First-principles data

1. amorphous InGaZnO4 generated with a cooling rate of 3 K/ps, O atom (neighbours Ga at 1.85 Å (which has 5 O), Zn at 2.07 Å (5 O), In at 2.12 Å (6 O); H at 2.16 Å; 2.16 Å from the defect) at interstitial H (charge 0; as H on metal; nearest metals Zn at 1.8 Å, Ga at 2.2 Å, Zn at 2.4 Å, Zn at 2.6 Å and Ga at 2.7 Å): r2SCAN meta-GGA (remark: a learned potential made the glass; this form is never the stable one in HSE06) net s spin on the atom (in its PAW sphere) 0.005 electrons, net p spin on the atom (in its PAW sphere) 0.136 electrons
2. an extra Zn atom in amorphous SiOₓ with x = 1.75, charge +2, Fermi level at mid-gap, mean over cells' lowest sites: r2SCAN meta-GGA (remark: not checked against measurements; the glass is a bond-switching model) solution energy (against bulk Zn) 4.17 eV, solution energy (against a free Zn atom) 2.70 eV
3. α-aluminum oxide (R-3c), C_{O}–H_{i} center, charge +3, C1 symmetry, atom: the defect's C, with 1 H, 2 O and 2 Al as neighbours: r2SCAN meta-GGA single-atom (Einstein) wavenumber (stiffest axis, with all other atoms held) 1096 cm-1, single-atom (Einstein) wavenumber (middle axis, with all other atoms held) 800 cm-1, single-atom (Einstein) wavenumber (softest axis, with all other atoms held) 678 cm-1
4. reaction Sc(CH3NC(CH3)NCH2)* → Sc* + CH3NC(CH3)NCH2* on Al/Sc-terminated Al3Sc(111) precovered with 12.1 N per nm², 1.16 nm² cell: harmonic transition-state theory on rev-vdW-DF2 (remark: this method missed its lab check on clean surfaces' barriers; the surface itself rearranges; the layer rearranges into a higher form than its reference, and a lower one may exist; the layer has a lower arrangement that the search missed; counts from the reactant's rearranged layer; the top may be too high, as its layer is in a higher form than the reactant's; may include a further rebuilding of the surface; only an estimate, as no saddle converged) log10 of the backward rate constant in s⁻¹ (300 °C, per site at unit coverages) -3.4
5. gallium(III) phosphide (F-43m), Ni_i at the 30° P-core Shockley partial, Burgers vector 1/6⟨112⟩, line along ⟨110⟩, glide plane (111), core structure: glide set, with its core atoms paired along the line, one defect per 15.4 Å of line: HSE06 on r2SCAN geometries (remark: the same calculation in r2SCAN missed its lab check in Si; includes the potential of a charged line, which depends on the cell) binding energy to the dislocation (positive if they attract, Fermi level 0.36 eV above the valence band) 0.31 eV, binding energy to the dislocation (positive if they attract, Fermi level 1.34 eV above the valence band) 1.23 eV
6. Ta(NH2)(HI)I4 adsorbed on N-terminated ε-TaN(10-11): rev-vdW-DF2 (remark: this method missed its lab check; some starts fell apart, so it may be short-lived) formation energy (against Ta(s), HI(g), NH3(g) and H2(g)) -6.33 eV
7. Co(CO)4 adsorbed on Si-terminated CoSi2(111) precovered with 16.1 Si per nm², 1.12 nm² cell: rev-vdW-DF2 net Bader charge on the adsorbate -0.18 e, work function change on adsorption -0.30 eV, highest harmonic wavenumber of the adsorbate 2074 cm-1
8. bare Ru(0001) compared with AlN(0001) (0.75 ML NH2 and 0.25 ML NH3 on the top-layer Al sites), initial uptake of tricarbonyl(trimethylenemethane)ruthenium after the inhibitor butanal (100 Pa; a layer with a one-molecule gap in each cell wherever it stays), precursor at 10 Pa: transition-state theory on rev-vdW-DF2//r2SCAN+rVV10 (no better than guessing on published processes) (remark: this method missed its lab check on sticking probabilities; first steps on ideal surfaces, not a film's selectivity; this approach missed its lab check on selectivity; uptake on AlN is rough; uptake on Ru(0001) is rough) log10 of the uptake rate on Ru(0001) over that on AlN (150 °C) 16.2, log10 of the uptake rate on Ru(0001) over that on AlN (250 °C) 13.1, log10 of the uptake rate on Ru(0001) over that on AlN (350 °C) 11.0